formula; symmetry; case; method; remark; low-temperature effective formation energy at exact stoichiometry [eV]
Pd2Al3; P-3m1; Al vacancy, the 1a Al site; r2SCAN + dilute-defect thermodynamics; not checked against measurements; 1.90
AlCu; C2/m; vacant aluminum site, the 2d Al site, cell with β = 125°; RPBE + dilute-defect thermodynamics; not checked against measurements; 0.86
calcium disilicide; R3̄m; vacant silicon site, the 6c Si site whose nearest neighbor is Si at 2.38 Å; r2SCAN + dilute-defect thermodynamics; not checked against measurements; 0.94
HfSi2; Cmcm; Si vacancy, the 4c Si site whose nearest neighbor is Si at 2.39 Å; RPBE + dilute-defect thermodynamics; not checked against measurements; 0.57
AlOs; Pm3̄m; interstitial aluminum; RPBE + dilute-defect thermodynamics; "not checked against measurements; a host atom left its site as it relaxed; may not be converged with the cell's size"; 5.80
titanium disilicide; Cmcm; interstitial silicon; RPBE + dilute-defect thermodynamics; not checked against measurements; 4.09
RuSi; Pm-3m; Si vacancy; PBEsol + dilute-defect thermodynamics; "not checked against measurements; may not be converged with the cell's size"; 0.78
Rh₂Si; Pnma; vacant silicon site; r2SCAN + dilute-defect thermodynamics; not checked against measurements; 1.49
ReAl₆; Cmcm; vacant rhenium site; r2SCAN + dilute-defect thermodynamics; not checked against measurements; 1.23
yttrium monosilicide; Cmcm; yttrium antisite on the silicon site; RPBE + dilute-defect thermodynamics; not checked against measurements; 4.50
vanadium trialuminide; I4/mmm; vanadium antisite on the aluminum site, the 2b Al site, D022 structure; PBEsol + dilute-defect thermodynamics; "not checked against measurements; it's magnetic in only some functionals"; 1.29
gold dialuminide; Fm3̄m; vacant aluminum site; PBEsol + dilute-defect thermodynamics; not checked against measurements; 1.55
zirconium monosilicide; Cmcm; interstitial silicon; RPBE + dilute-defect thermodynamics; not checked against measurements; 4.32
Ni5Al3; Cmmm; Al on Ni's site, the 4h Ni site, with the a axis shorter than b; RPBE + dilute-defect thermodynamics; not checked against measurements; 1.43
CaSi; Cmcm; off-center Si on Ca's site; RPBE + dilute-defect thermodynamics; not checked against measurements; 1.98
LuAl₂; Fd3̄m; interstitial lutetium, having pushed one Al off its site; PBEsol + dilute-defect thermodynamics; "not checked against measurements; may not be converged with the cell's size"; 4.66
LiAl₃; Pm3̄m; vacant lithium site; PBEsol + dilute-defect thermodynamics; "not checked against measurements; defects are too plentiful for the dilute model"; 0.66
dipalladium silicide; P6̄2m; palladium antisite on the silicon site, the 1b Si site; PBEsol + dilute-defect thermodynamics; "not checked against measurements; the crystal distorts easily, so it may depend on the cell; a host atom left its site as it relaxed; may depend on the cell's size"; 3.49
zirconium trialuminide; I4/mmm; interstitial zirconium, D023 structure; RPBE + dilute-defect thermodynamics; not checked against measurements; 3.53
pentamolybdenum trisilicide; I4/mcm; interstitial molybdenum, having pushed one Si off its site; RPBE + dilute-defect thermodynamics; not checked against measurements; 5.31
cobalt disilicide; Fm3̄m; cobalt antisite on the silicon site; PBEsol + dilute-defect thermodynamics; not checked against measurements; 2.61
Ru₂Si; Pnma; vacant silicon site; r2SCAN + dilute-defect thermodynamics; not checked against measurements; 2.82
copper dialuminide; I4/mcm; interstitial aluminum, having pushed one Cu off its site; r2SCAN + dilute-defect thermodynamics; not checked against measurements; 1.58
Al3Nb; I4/mmm; Al vacancy, the 2b Al site, D022 structure; RPBE + dilute-defect thermodynamics; not checked against measurements; 1.65